First-principles data

Mo(CH2CHCH2)Cp(CO)2 adsorbed on Mo(321) precovered with 6.6 CO per nm², slab area 1.67 × 10⁻¹⁴ cm² per cell | r2SCAN+rVV10//rev-vdW-DF2 (remark: the same calculation in rev-vdW-DF2 missed its lab check on clean surfaces; an adsorbate's ring lies on the surface, and has nearly left its metal; an adsorbed state may be short-lived) | change in adsorption energy relative to the clean surface (positive = weaker binding): 2.57 eV
Ir(Me-amd)(CO)2 adsorbed on Ir(111) precovered with 6.2 CN per nm², 1.61 nm² cell, Me-amd: N,N'-dimethylacetamidinate | optB88-vdW//rev-vdW-DF2 (remark: the same calculation in rev-vdW-DF2 missed its lab check on clean surfaces; the layer rearranges into a higher form than its reference, and a lower one may exist; the search may have missed a lower arrangement of the layer; it binds differently on the clean surface) | change in adsorption energy relative to the clean surface (positive = weaker binding): -0.84 eV
incoming H atom adsorbed on Rh(211) with 11.2 H per nm² already on the surface, slab area 1.78 × 10⁻¹⁴ cm² per cell | r2SCAN+rVV10//rev-vdW-DF2 (remark: the same calculation in rev-vdW-DF2 missed its lab check on clean surfaces; the slab's lower magnetic state isn't used; the clean surface's cell may differ in width) | change in adsorption energy relative to the clean surface (positive = weaker binding): 0.11 eV